DFT results

Al2Y (Fd-3m), Al vacancy by DFT-r2SCAN → relaxation volume (96-site supercell) -2.7 Å³
AlZr (Cmcm), native Al interstitial (Al_i), most stable open-site configuration found, dumbbells excluded by DFT-r2SCAN → relaxation volume (96-site supercell) 19.0 Å³
ZB GaAs, H at an interstitial site (H_i), ground-state configuration along the migration path by DFT-PBEsol (remark: the same calculation in r2SCAN missed its lab check) → relaxation volume (charge +1, Fermi level at the valence band top) 13.3 Å³, relaxation volume (charge +1, Fermi level at the conduction band bottom) 30.4 Å³
diamond cubic Si (Fd-3m), substitutional Hf dopant (HfSi), lowest-energy configuration for each charge state by DFT-r2SCAN → relaxation volume (charge 0) 14.7 Å³, slope of the formation energy with tensile biaxial strain in the (001) plane (charge 0) -112 meV/%, slope of the formation energy with tensile strain under uniaxial stress along [110] (charge 0) -53 meV/%
alpha-quartz SiO2 (P3221), vacancy of O next to a vacancy of O, in its lowest form at each charge by DFT-r2SCAN (remark: not checked against measurements) → relaxation volume (charge -1, Fermi level at the valence band top) -10.1 Å³, relaxation volume (charge -1, Fermi level at the conduction band bottom) -25.0 Å³
o-HfO2 (Pca2_1), Ag at an interstitial site (Ag_i), ground-state configuration along the migration path by DFT-r2SCAN (remark: a rival form or path lies close; not checked against measurements) → relaxation volume (charge 0) 18.0 Å³
face-centered cubic Ir, Ge–vacancy pair (GeIr–VIr), ground-state configuration along the migration path by DFT-r2SCAN (remark: the same calculation in PBEsol missed its lab check) → relaxation volume -4.7 Å³
PdSi (Pnma), native Si interstitial (Si_i), with one Pd atom displaced off-site by DFT-r2SCAN → relaxation volume (192-site supercell) 21.2 Å³, distance from the defect atom to the nearest Si atom 2.32 Å, Bader charge of the Si defect atom 0.27 e
C54 TiSi2 (Fddd), Ag incorporated on the Ti sublattice (AgTi) by DFT-r2SCAN (remark: not checked against measurements) → relaxation volume 4.6 Å³, slope of the formation energy with tensile biaxial strain in the (001) plane -57 meV/%, slope of the formation energy with tensile strain under uniaxial stress along [100] 5 meV/%
beta-Ga2O3 (C2/m), N at an interstitial site (N_i), lowest-energy configuration for each charge state by DFT-r2SCAN (remark: not checked against measurements) → relaxation volume (charge -1, Fermi level at the valence band top) 9.4 Å³, relaxation volume (charge -1, Fermi level at the conduction band bottom) 2.2 Å³, slope of the formation energy with tensile biaxial strain in the (001) plane (charge -1, Fermi level at the valence band top) -76 meV/%, slope of the formation energy with tensile strain under uniaxial stress along [100] (charge -1, Fermi level at the valence band top) 9 meV/%
rock-salt TiN (Fm-3m), B incorporated on the N sublattice (BN) by RPBE (remark: not checked against measurements) → relaxation volume 3.2 Å³, slope of the formation energy with tensile biaxial strain in the (001) plane -81 meV/%, slope of the formation energy with tensile strain under uniaxial stress along [100] -33 meV/%
IrAl3 (P6_3/mmc), native Ir interstitial (Ir_i), most stable open-site configuration found, dumbbells excluded by DFT-r2SCAN (remark: the crystal distorts easily, so it may depend on the cell; may depend on the cell's size) → relaxation volume (144-site supercell) 9.6 Å³, Bader charge of the interstitial Ir atom -3.54 e
zinc-blende BN, Cu at an interstitial site (Cu_i), ground-state configuration along the migration path by DFT-r2SCAN (remark: not checked against measurements) → relaxation volume (charge +1, Fermi level at the valence band top) 16.7 Å³, relaxation volume (charge +1, Fermi level at the conduction band bottom) 17.2 Å³
TiAl3 (I4/mmm), Ru incorporated on the Ti sublattice (RuTi), D0₂₂ phase by DFT-r2SCAN → relaxation volume (256-site supercell) -7.4 Å³, distance from the defect atom to the nearest Al atom 2.66 Å, Bader charge of the Ru defect atom -2.61 e
4H-SiC, Bi–vacancy defect pair (BiSi–VSi), ground-state configuration along the migration path by DFT-PBEsol (remark: a rival form or path lies close; not checked against measurements) → relaxation volume (charge +1, Fermi level at the valence band top) 1.4 Å³, relaxation volume (charge +1, Fermi level at the conduction band bottom) 1.6 Å³
rutile SnO2 (P4_2/mnm), Ga–H defect pair (Ga_Sn–H_i), lowest-energy configuration for each charge state by DD-r2SCAN (remark: not checked against measurements) → relaxation volume (charge 0) -2.3 Å³, slope of the formation energy with tensile biaxial strain in the (001) plane (charge 0) 1 meV/%, slope of the formation energy with tensile strain under uniaxial stress along [100] (charge 0, minimum over orientations) -23 meV/%, slope of the formation energy with tensile strain under uniaxial stress along [100] (charge 0, maximum over orientations) 24 meV/%